Simulation summary

At the r²SCAN level, orthorhombic Mg8NiSn2 (space group Immm, #71) shows an interband ε_2 at 3 eV of 15 and an interband ε_2 at 5 eV of 2.6.
At the r²SCAN level, tetragonal Sc2MgIr4Al (space group P4/mmm, #123) shows an interband ε_2 at 3 eV of 11 and an interband ε_2 at 5 eV of 16.
At the r²SCAN level, Ru2AlSi (space group P4/mmm) shows an interband ε_2 at 0.5 eV of 13, an interband ε_2 at 0.75 eV of 3.9, an interband ε_2 at 1 eV of 2.1, an interband ε_2 at 1.25 eV of 1.5, an interband ε_2 at 1.5 eV of 1.3 and an interband ε_2 at 2 eV of 4.0.
At the r²SCAN level, tetragonal ordered Ta0.5Nb0.5Ir (space group P4/mmm, #123) shows an interband ε_2 at 3 eV of 26 and an interband ε_2 at 5 eV of 14.
According to r²SCAN, tetragonal La2Ag4InAl3 (space group P-4m2, #115) has an interband ε_2 at 0.5 eV of 61, an interband ε_2 at 0.75 eV of 35, an interband ε_2 at 1 eV of 24, an interband ε_2 at 1.25 eV of 20, an interband ε_2 at 1.5 eV of 14 and an interband ε_2 at 2 eV of 14.
According to r²SCAN, tetragonal CaScIr (space group P4/nmm, #129) has an interband ε_2 at 3 eV of 12 and an interband ε_2 at 5 eV of 9.3.
At the r²SCAN level, CaZn3 (space group Cmcm) shows an interband ε_2 at 3 eV of 13 and an interband ε_2 at 5 eV of 3.7.
According to r²SCAN, monoclinic MgHf2Nb3N6 (space group C2/m, #12) has an interband ε_2 at 0.5 eV of 40, an interband ε_2 at 0.75 eV of 30, an interband ε_2 at 1 eV of 38, an interband ε_2 at 1.25 eV of 24, an interband ε_2 at 1.5 eV of 16 and an interband ε_2 at 2 eV of 13.